Computed values

With r2SCAN+rVV10, we obtain for SnZrBi<sub>2</sub>S<sub>6</sub> (space group P2<sub>1</sub>/m) a mean atomic volume of 25.4 Å^3/atom. With r2SCAN+rVV10, we obtain for Ni3P4 (space group Pmn21) (no spin) a mass density of 5.51 g/cm3, a cohesive energy of the solid of 4.53 eV per atom and a density of states at the Fermi energy of 0.446 per eV per atom. With r2SCAN, we obtain for PmMn2Ge2 (space group I4/mmm) a mass density of 7.07 g/cm3, an energy relative to competing phases of -126 meV per atom and a density of states at the Fermi energy of 0.46 per eV per atom. With r2SCAN+U+rVV10, we obtain for molybdenum tribromide (space group Fddd) a FM stabilisation energy against the most favourable competing order of -2 meV per magnetic atom. With r2SCAN, we obtain for Pd<sub>2</sub>Ca<sub>2</sub>Te (space group R-3m) a magnetic moment of 0.00 Bohr magnetons per atom. Calculations on Ni<sub>5</sub>MgSc (space group P1) with r2SCAN (remark: the magnetic order is undecided) yield a magnetic moment of 0.15 Bohr magnetons per atom. With r2SCAN+rVV10, we obtain for PtSnO3(CO3) (space group P1) a mean atomic volume of 11.3 Å^3/atom. With r2SCAN, we obtain for Tl<sub>5</sub>Si<sub>2</sub> (space group I4/mmm) a mass density of 9.05 g/cm3, an energy relative to competing phases of 261 meV per atom, a cohesive energy of the solid of 2.56 eV per atom and a density of states at the Fermi energy of 0.49 per eV per atom.